Calculated properties

Compound, Method, Remark, ΔVth [V], Extra thickness [Å], Excess energy per cation over the crystalline oxide [eV]
"amorphous SiO2/HfO2 with a mixed-oxide dipole layer (50% Ti, 50% W)", r2SCAN, a learned potential made the glass, -0.143, 3.45, 0.087